Calculated properties

We ran PBEsol ΔSCF on r²SCAN+rVV10 geometries on a Cl atom (in Cl4Hf; bonded to Hf; accepting an H bond from N; one of 3 alike) of reacted HfCl4 (turned into Cl4FHf (with F from the slab, on F and Ga)) on GaN(10-10), with one F on each top Ga and one H on each top N (coverage 1.01 per nm²) (remark: not checked against measurements; other products may be lower) and found that its Cl 2p3/2 core-level shift (CLS) from the line of Cl bound to Hf in gas-phase HfCl4 is -1.89 eV.
We ran HSE06 ΔSCF on r²SCAN+rVV10 geometries on a Cl atom (in Cl4Ta; bonded to Ta, and to Hf of the surface) of the adsorbed product of the step O-H* + TaCl5 → O-TaCl4* + HCl on HfO2(001) (monoclinic, hydroxylated, bridging OH at 7.6 nm⁻²) (0.95 nm⁻² coverage) (remark: not checked against measurements; the product may have lower forms) and found that its EB(Cl 2p3/2) minus mean EB of the 5 Cl bonded to Ta in gaseous TaCl5 is -2.06 eV.